Formula  Symmetry  System  Theory  Remark  Result
ZrTiPd(110) surface  No. 107  11.2 Å thick film  GGA-PBEsol  -  surface energy 2.0 J/m²
MgSc₂Ir(110) surface  No. 225  4.7 Å thick film  r²SCAN  -  surface energy 1.2 J/m²
Ag2SnTe3  Fdd2  -  PET-OMat-S (machine-learned potential)  -  shear modulus (Hill average) 10.56 GPa; Young's modulus (Hill average) 28.77 GPa; Poisson's ratio (Hill average) 0.362; longitudinal speed of sound in a polycrystal 2.915 km/s; transverse speed of sound in a polycrystal 1.354 km/s; elastic Debye temperature 139.5 K
Y₂ScAg  No. 123  Ta_{Sc}, sublattice concentration 1/8  r2SCAN+SOC  doubtful: it includes the strain energy of another functional's geometry  substitution energy 0.7 eV
SrAgIn(10-10) surface  No. 189  20.2 Å thick film  GGA-PBEsol  -  density of states within about 0.2 eV of the Fermi level 0.594 states/eV per atom
Ti₃TaSn₂  No. 164  Sn_{Ta}⁰, 54-atom simulation cell  GGA-PBEsol  -  density of states within about 0.4 eV of the Fermi level 0.837 states/eV per atom
Cu₂InAlTe₄(100) surface  No. 121  15.2 Å thick film  GGA-PBEsol  -  electron affinity 3.9 eV
CaYNi2As2  P63/mmc  neutral Y vacancy, 36-atom cell  r²SCAN  -  density of states within about 0.4 eV of the Fermi level 0.588 states/eV per atom
Nb₂Fe₃Al  No. 194  -  rev-vdW-DF2  -  density of states within about 0.4 eV of the Fermi level 1.026 states/eV per atom; spin polarisation near the Fermi level 14.05 %; largest spin moment on one atom 1.588 μB
AgCd₂AlSe₄(100) surface  No. 121  9.0 Å thick film  GGA-PBEsol  -  electron affinity 4.7 eV
Si₂GeSn  No. 42  -  HISS  -  theoretical smallest direct gap 0.937 eV
CoIn₄  No. 221  -  rVV10  -  volume 26 Å³ per atom
Sc2SbSe  Pnma  (001) surface, 20.2 Å film  HSE  doubtful: it includes the strain energy of another functional's geometry  surface energy 1.3 J/m²
delafossite CuInO2  R-3m  Br substituting for O, 1 in 14  rev-vdW-DF2  doubtful: it includes the strain energy of another functional's geometry  substitution energy 3.5 eV
TaRuGe  No. 187  -  PET-OMAD-S (machine-learned potential)  -  shear modulus (Hill average) 75.36 GPa; Young's modulus (Hill average) 202.9 GPa; elastic constant C11 360.6 GPa; elastic constant C12 214.0 GPa; elastic constant C13 120.2 GPa; elastic constant C33 361.8 GPa
NbNi₂Al  No. 123  -  r²SCAN  -  volume 13 Å³ per atom
Sn₂Ge₆SeTe₇  No. 1  Snᵢ⁰, 32-atom host supercell, chemical potentials taken from the elemental phases  optPBE-vdW  doubtful: it includes the strain energy of another functional's geometry  defect formation energy 2.9 eV
Hf₂SnS₄Se₂  No. 156  P_{S} (site 4 of 4), sublattice concentration 1/16  DFT-LDA  doubtful: the moment doesn't fit the electron count, so bands are partly filled on this k-mesh  net spin moment of the cell 0.543 μB; largest spin moment on one atom 0.076 μB
Cu2Al2STe3  C2  Sb substituting for S, 1 in 4  r2SCAN+D4  -  theoretical widest gap near the Fermi level 1.126 eV; theoretical gap between filled and empty levels 0.000 eV
Zr₂Br₃Cl₃  No. 189  -  r2SCAN+D3(BJ)  -  lattice constant a 6.642 Å; lattice constant c 6.134 Å
ScPt₃Ga₃(0001) surface  No. 148  11.7 Å thick film  optPBE-vdW  -  work function 3.3 eV
Hf₂TiS₅Se  -  Sb_{Hf} (next to 6 S) in a sheet, Sb doping level: 16.7%  sX-LDA  doubtful  net spin moment of the cell 1 μB
Sn₅BiSb₄  No. 139  -  r²SCAN  -  energy of formation 0.1 eV per atom
MgHf4N5  I4/m  (001) surface, 8.9 Å film  HSE12s  -  density of states within about 0.2 eV of the Fermi level 0.160 states/eV per atom
ZrPt2S2Se4  Cm  -  HSE06+D3  -  lattice constant a 18.30 Å; lattice constant b 3.664 Å; lattice constant c 5.888 Å; density 7.246 g/cm³; mean distance to the nearest neighbour 2.468 Å; β of the conventional cell 90.90 °
AlB₅P₅As  No. 6  -  HSE  -  theoretical widest gap near the Fermi level 0.611 eV; theoretical gap between filled and empty levels 0.611 eV
Ti₄Nb₄Zn  No. 139  Zn_{Nb}⁰, 27-atom host supercell, chemical potentials taken from the elemental phases  SevenNet-l3i5 (machine-learned potential)  -  defect formation energy -0.4 eV
AgGaSTe(010) surface  No. 9  8.4 Å thick film  GGA-PBEsol  -  ionization potential 5.4 eV
W3Cr2N5  P-6m2  neutral Cr vacancy, 40-atom cell, from the pure elements  GGA-PBEsol  -  defect formation energy 0.9 eV
La₃Ga₃Al  No. 2  Al_{La}⁰ (next to 2 Al, 6 Ga and 4 La), 28-atom simulation cell  r²SCAN  -  mean outward shift of the defect site's first shell of neighbours 0.030 Å
Cu₂ZnSiS₄  No. 31  I_{S} (site 1 of 3), I doping level: 3.12%  GGA-PBEsol  doubtful: the moment doesn't fit the electron count, so bands are partly filled on this k-mesh  net spin moment of the cell 0.750 μB; largest spin moment on one atom 0.166 μB
In₂Al₃PAs₄  No. 160  Ga_{In} (site 2 of 2), sublattice concentration 1/8  r2SCAN+D3(BJ)  -  substitution energy -0.3 eV